Calculated properties

Ni-Cu-Be compound NiCuBe$_2$ (Fm$\bar{3}$m), (111)-oriented surface, NM calculation by r²SCAN → E$_{surf}$ 2.32 J/m2